DFT results

Mo/B/Mo sandwich with bcc (110) leads and an B coverage of 12.5 atoms/nm², sequence from the lowest layer up, close-packed atomic rows parallel to each other
functional: RPBE
remark: the same calculation in r2SCAN missed its lab check; an idealized interface
minimum work of separation: 4.56 J m-2